Computed values

When Cl on O's site next to a vacancy of O in monoclinic ZrO2 (space group P21/c) (charge 0, spin 1/2, on the O site with 3 Zr at a mean 2.09 Å and the O site with 3 Zr at a mean 2.09 Å, about C1 symmetry, nucleus: Zr with 7 O at 2.06 to 2.25 Å, 3.36 Å from the atom with the most spin) is calculated with PBEsol on HSE06 geometries (remark: hardly checked against measurements for such a metal; much of the isotropic part may be the PAW potential's error; the isotropic part is numerically unsure by about 3 MHz; the orbital term is left out, and may be large; the isotropic part lacks core polarization), the a_iso(⁹¹Zr) is -3.78 MHz.